Computed values

r2SCANh run on triclinic ordered LaSe1.75S0.25 (space group P1) (remark: doubtful: it includes the strain energy of another functional's geometry) finished: mixing enthalpy with respect to P21/c LaSe2 and P21/c LaS2 = 0.749 meV/atom